Formula & Space group & Method & Lowest zone-center optical phonon frequency (negative if imaginary) [cm-1] \\
\hline
orthorhombic In$_{2}$AgIr & #47 & DFT (PBEsol) & 63.25 \\